First-principles data

formula & symmetry & system & method & remark & result \\
\hline
tetragonal Pd-Ni-Ag compound Pd$_{9}$NiAg$_{2}$ & #123 & - & TM & - & density of electronic states g(E) within roughly 0.4 eV on either side of the Fermi level 1.141 states/eV per atom; spin polarisation near the Fermi level -22.49 % \\
tetragonal Fe-Ga compound FeGa$_{2}$ & #123 & - & optB88-vdW & not the ground state; doubtful & E$_{form}$ -0.11 eV atom⁻¹ \\
tetragonal Zr-Pt compound Zr$_{5}$Pt$_{3}$ & #115 & - & PET-MAD-S 1.6 (machine-learned potential) & - & G$_{H}$ 34.07 GPa; E$_{Hill}$ 94.01 GPa; elastic tensor component C$_{11}$ 185.0 GPa; elastic tensor component C$_{12}$ 91.97 GPa; elastic tensor component C$_{13}$ 96.45 GPa; elastic tensor component C$_{33}$ 241.6 GPa \\
trigonal NaKPH & #156 & - & PET-OMat-S (machine-learned potential) & - & mean atomic volume 23.7 A^3/atom \\
trigonal Sn$_{3}$Si$_{3}$C$_{4}$Ge$_{2}$ & #156 & at 3 GPa & r2SCAN+rVV10 & - & mean atomic volume 16.2 A^3/atom \\
trigonal ZnCd$_{3}$SeTe$_{3}$ & #156 & - & DFT (r2SCAN) & - & E$_{form}$ -0.59 eV atom⁻¹ \\
trigonal Al$_{4}$Ga$_{4}$TeSe$_{7}$ & #156 & - & TASK & - & conduction-band effective mass 0.62 m_e \\
Ni3Fe & I4/mmm & - & DFT (r2SCAN) & doubtful: the average over energy may be far from the value at the Fermi level itself, and can even change the other way & density of electronic states g(E) within roughly 0.2 eV on either side of the Fermi level 0.860 states/eV per atom \\
monoclinic ordered PbS$_{0.75}$Te$_{0.25}$ & #12 & +1.5% uniaxial strain along [100], other dimensions held & DFT (r2SCAN) & - & hole effective mass (harmonic mean over directions) 0.165 m_e \\
orthorhombic Ca-Mg-La-Ni compound CaMg$_{3}$La$_{2}$Ni$_{4}$ & #21 & - & MACE-MPA-0 (machine-learned potential) & - & mean atomic volume 21.0 A^3/atom \\
hexagonal Na-Mg compound NaMg$_{5}$ & #191 & on the lattice of SrMg5 & DFT (r2SCAN) & - & elastic tensor component C$_{33}$ 68.56 GPa; elastic tensor component C$_{44}$ 21.42 GPa; ν$_{H}$ 0.178; v$_{L}$ (polycrystal) 5.877 km s⁻¹; polycrystalline shear wave velocity 3.676 km s⁻¹; θ$_{D}$^el 397.6 K \\
YAgAl & Pnma & - & N12 & - & density of electronic states g(E) within roughly 0.4 eV on either side of the Fermi level 0.663 states/eV per atom; total-energy difference E − E_Imm2 16.27 meV per atom \\
rhombohedral Ge$_{3}$Si$_{4}$ & #166 & - & DFT-PBEsol & - & mean atomic volume 17.8 A^3/atom \\
ScAg3As2O8 & C2/m & +0.8% biaxial strain in the (100) plane & v2-sregTM & - & conduction-band effective mass 0.38 m_e \\
cubic Zr-Cu-Mg compound ZrCu$_{4}$Mg & #216 & - & HSE12 & without LO-TO splitting & highest Γ-point phonon frequency 291 1/cm \\
hexagonal cesium silver gold sulfide (Cs$_{2}$AgAuS$_{2}$) & #187 & - & PET-MAD-S 1.6 (machine-learned potential) & - & mean atomic volume 29.2 A^3/atom \\
orthorhombic Co-Ag compound Co$_{7}$Ag & #42 & - & DFT-PBEsol & - & density of electronic states g(E) within roughly 0.2 eV on either side of the Fermi level 0.942 states/eV per atom; spin polarisation near the Fermi level -66.58 %; maximum atom-resolved spin moment 1.618 μ_B \\
monoclinic ScLuC$_{3}$N$_{6}$ & #8 & - & DFT-PBEsol & - & computed direct band gap 2.245 eV \\
rhombohedral yttrium cobalt chromium oxide (Y$_{2}$CoCrO$_{6}$) & #148 & - & r2SCAN-L & doubtful: it includes the strain energy of another functional's geometry & E$_{form}$ -2.77 eV atom⁻¹ \\
Ti2AlN & P63/mmc & +1.6% uniaxial strain along [0001] & DFT (r2SCAN) & - & mean atomic volume 13.2 A^3/atom \\
rhombohedral Al$_{3}$InNSb$_{3}$ & #160 & - & SevenNet-l3i5 (machine-learned potential) & - & mean atomic volume 26.4 A^3/atom \\
tetragonal ordered W$_{0.75}$Mo$_{0.25}$O$_{3}$ & #107 & - & PET-MAD-S 1.6 (machine-learned potential) & - & mean atomic volume 14.0 A^3/atom \\
tetragonal W-Ta compound W$_{5}$Ta & #123 & +1% biaxial strain in the (001) plane & DFT (r2SCAN) & - & computed VBM–CBM gap 0.00 eV \\
Sn3Si4Ge7 & R3m & R3m order with 29% unlike pairs & AM05 & - & density of electronic states g(E) within roughly 0.4 eV on either side of the Fermi level 0.069 states/eV per atom \\